formula	space group	system	theory	remark	result
NiRuSi$_2$	#31	-	MACE-MPA-0 (machine-learned potential)	-	bulk modulus B$_0$ 190 GPa
Ni$_6$CoFe	#166	-	MEAM (force field)	without LO-TO splitting	highest phonon wavenumber at q = 0 (without LO–TO splitting) 302 1/cm
SrPbTi2O6	P4/mmm	-1% biaxial strain in the (001) plane	PBE	doubtful	harmonic mean of the directional hole effective masses 1.468 m_e
MgZnO2	P-4m2	+1.2% biaxial strain in the (100) plane	RPBE	-	strain energy per atom 1.852 meV atom⁻¹; mean biaxial stress (tension positive) 2.448 GPa